First-principles data

We ran rev-vdW-DF2 on the reaction Ni(iPr-dad)* → Ni(CH3CH(CH2)NCHCHNCH(CH3)CH3)* + H* on Al-terminated NiAl(100) (iPr-dad: 1,4-diisopropyl-1,4-diazabutadiene) (remark: this method missed its lab check) and found that its forward activation barrier from the adsorbed reactant is 1.26 eV.

We ran binary-encounter-Bethe (BEB) theory on G0W0 levels//ωB97X-D3(BJ) on gaseous GeMe3Br (name: bromotrimethylgermane) (remark: not checked against measurements) and found that its electron-impact ionization rate constant (Maxwellian EEDF, Te = 2 eV) is 4.8e-16 m³/s, its electron-impact ionization rate constant (Maxwellian EEDF, Te = 3 eV) is 4e-15 m³/s, its electron-impact ionization rate constant (Maxwellian EEDF, Te = 5 eV) is 2.6e-14 m³/s and its electron-impact ionization rate constant (Maxwellian EEDF, Te = 10 eV) is 1.3e-13 m³/s.

We ran r2SCAN meta-GGA on O-site C adjacent to the H interstitial in hafnium zirconate [No. 7] (on the O site with 2 Hf + 1 Zr neighbours at a mean 2.11 Å, net spin 1 μB at charge 0 and 0 μB at charge -1, in a metastable form at charge -1) (remark: one charge is never the lowest (negative U); such barriers missed their lab check, and real ones can be far lower) and found that its classical barrier for electron capture at charge state 0 (configuration-coordinate diagram) is 0.55 eV and its Eb (Marcus), electron capture, q = 0 is 0.43 eV.

We ran RPBE//r2SCAN+rVV10 on the reaction O-VOCl2* + H → O-VOCl* + HCl (ligand's removal by a hydrogen atom; following O-H* + VOCl3 → O-VOCl2* + HCl; the grafted V is bonded to one O of the surface) on hydroxylated α-cristobalite SiO₂(101) with 4.9 single silanols per nm² (1.63 nm² cell) (remark: not checked against measurements) and found that its energy of adsorption before reaction, with negative values for bound states is 0.04 eV, its reaction energy with both reactants and products at infinite separation is -1.24 eV, its reaction energy ΔE, separated reactants → adsorbed products (before desorption) is -1.29 eV and its desorption energy of the gaseous product is 0.05 eV.

We ran r2SCAN on HSE06 geometries on O-site C adjacent to Al-site Ga in alpha-aluminum(III) oxide [No. 167] (charge 0, spin 1, about C1 symmetry, nucleus: Al with 5 O at 1.83 to 2.06 Å and 1 C at 2.08 Å, 2.08 Å from the atom with the most spin) (remark: the isotropic part lacks core polarization) and found that its isotropic hyperfine parameter a for ²⁷Al is 31.5 MHz and its ²⁷Al anisotropic hyperfine constant b (A∥ = a + 2b) is 5.74 MHz.

We ran RPBE on VC [Fm-3m] (in tension along [100], other stresses relaxed) (remark: the same calculation in r2SCAN missed its lab check; in r2SCAN an instability sets in before the peak) and found that its ideal tensile strength σ_ideal at the first Cauchy stress maximum is 35.2 GPa.

We ran r2SCAN meta-GGA on a Ga atom (bonded to 4 O; to 5 O without the defect; 2.80 Å from the defect) at interstitial H (charge -1; as a hydroxyl; nearest metals Ga at 2.4 Å, Zn at 2.7 Å, Ga at 2.8 Å, Ga at 3.0 Å and Ga at 3.0 Å) in amorphous Ga-Zn oxide (Ga:Zn = 2:1) (remark: not checked against measurements; a learned potential made the glass; metals trap two of the electrons; without the cell's charged background, about 0.2 eV higher per unit of positive charge; with the core hole its sign may differ) and found that its Ga 1s binding energy shift in the initial-state approximation, relative to the Ga mean in the pristine film is -0.07 eV and its initial-state Ga 1s core-level binding energy shift relative to the same atom in the defect-free structure is -0.03 eV.

We ran HSE06 hybrid DFT on a V_O–S complex near the a-Al₂O₃/β-Ga₂O₃(2̄01) interface (1.1 Å into the β-Ga2O3 from interface 1) (remark: one site in one model; this method missed its lab check) and found that its (+2/0) CTL referenced to the VBM of β-Ga₂O₃ is 1.80 eV.